DFT results

Co3Ni2Ag3 in Cmmm by vdW-DF-C09 → theoretical Eg 0.00 eV
tetragonal Ca2ZnGa3Al4 in P-4m2, No. 115, Sn incorporated on the Ga sublattice (4-fold site), 1 in every 12 substituted by HSE06 → ΔE_sub 0.49 eV
hexagonal Ti3Co2Au3(10-10) slab in P-62m, No. 189, 17.6 Å thick layer by GGA-PBEsol → electronic DOS in a window of about ±0.2 eV centered on the Fermi energy 0.888 states/eV per atom
Mn4VFeGe2N2 in I422 by GGA-PBEsol (remark: doubtful) → magnetic moment 0.34 μB/atom
MgTiIrPt in I-4m2, (100) surface, 8.3 Å film by SevenNet-l3i5 (machine-learned potential) → surface energy 1.33 J m⁻²
Pd2PtB2 in C2 by GGA-PBEsol → theoretical Eg 0.00 eV
monoclinic CrPd3Au2 in C2/m, No. 12, W incorporated on the Cr sublattice, 1 in every 6 substituted by GGA-PBEsol (remark: not the ground state) → electronic DOS in a window of about ±0.4 eV centered on the Fermi energy 0.747 states/eV per atom, degree of spin polarisation around EF 36.35 %, net μ_spin per cell 16.65 μ_B, highest spin magnetic moment among all atomic sites 2.965 μ_B
orthorhombic Au3Ag2In in Pmmn, No. 59, neutral Au on the Ag site, supercell size: 24 atoms, reference: pure elements by GGA-PBEsol → defect formation enthalpy ΔHf -0.04 eV
Ag5Cu2 in I4/mmm, (101) surface, 11.3 Å film by r²SCAN → E_vac − EF 4.25 eV
WMo3Se4Te4, sheet by rMS-RPBEl (remark: doubtful) → electron affinity χ 4.01 eV
tetragonal MgAu5Al in P4/mmm, No. 123, In incorporated on the Au sublattice (12-fold site), 1 in every 20 substituted by r2SCAN+SOC (remark: doubtful) → electronic DOS in a window of about ±0.4 eV centered on the Fermi energy 0.258 states/eV per atom
tetragonal Ga2Sn2Bi(100) slab in P4/mbm, No. 127, 4.3 Å thick layer by r2SCAN+SOC → E_vac − EF 4.38 eV
tetragonal Cu2InBi2Se2O4 in I4/mmm, No. 139, Ge incorporated on the In sublattice, 1 in every 4 substituted by PET-OMat-S (machine-learned potential) (remark: doubtful: it includes the strain energy of another functional's geometry) → ΔE_sub 0.88 eV
hexagonal Ti2Cu3Si in P63/mmc, No. 194 by LDA → electronic DOS in a window of about ±0.4 eV centered on the Fermi energy 1.171 states/eV per atom, highest spin magnetic moment among all atomic sites 0.000 μ_B
tetragonal CaBiO2I(100) slab in I4mm, No. 107, 8.0 Å thick layer by HISS+SOC → electron affinity χ 3.17 eV
orthorhombic In9Ga2Sn in Pmmm, No. 47, neutral In vacancy (site 6 of 6), 24-site supercell by LDA → electronic DOS in a window of about ±0.4 eV centered on the Fermi energy 0.468 states/eV per atom